Y2Pt6Al(001) (C2/m, No. 12), 18.0 Å film; EV93; workfunction: 4.02 eV
Au4GeSb3 (Pm-3m, No. 221), indium dopant on a gold site (In_Au) (next to 6 Sb), 1 in 16; AM05; DOS within ~0.4 eV of E_F: 0.432 states/eV per atom
Co3Pd (P-6m2, No. 187); HSE06; computed band gap: 0.00 eV
Ba2UCoO6 (Fm-3m, No. 225), sulfur dopant on an oxygen site (S_O), 1 in 24; PBEsol; ΔE_sub: 2.80 eV
KNaZnSe2, (001) film, about 8 Å thick (on the ordered crystal's own axes), with O for the outermost Se; rMS-RPBEl; electron affinity χ: 1.50 eV
MnCoO4 (C2/m, No. 12); HSE06+D3(BJ) (remark: doubtful: the k-points may have missed a band edge, or a crossing of bands); computed band gap: 2.47 eV
Ga6PAs4Sb (Cm), neutral P-on-As antisite (site 2 of 4), 36-atom cell, from the pure elements; r²SCAN; E_f: -0.09 eV
orthorhombic CuGeO3 (Pmma, No. 51), zinc dopant on a copper site (Zn_Cu), 1 in 6; r2SCAN+rVV10 (remark: not the ground state); unit cell dimension a: 8.189 Å; cell parameter along the b axis: 2.948 Å; c: 4.817 Å; ⟨d_NN⟩ (dopant site, 4-fold coordination): 1.975 Å; atomic volume change ΔΩ/Ω_0: -0.231 %
InGa3P3Sb (Pm, No. 6), neutral indium on the phosphorus site (In_P) (next to 4 Ga), 32-atom cell; r²SCAN; average displacement of first-nearest-neighbor atoms away from the defect site: 0.178 Å; greatest distance moved by any host atom: 0.276 Å
HBiSe2O6 (Cmc21, No. 36), two-dimensional structure, 1 layer; HSE06+D3(BJ) (remark: doubtful); electron affinity χ: 2.45 eV
TiSn3S6Se2 (C2, No. 5), neutral sulfur on the tin site (S_Sn) (next to 4 S and 2 Se), 24-atom cell, from the pure elements; HSE06 (remark: doubtful: it includes the strain energy of another functional's geometry); E_f: 2.50 eV
Cs3Bi3S3TeSe2 (Cm, No. 8); r²SCAN; electron effective mass: 0.22 m_e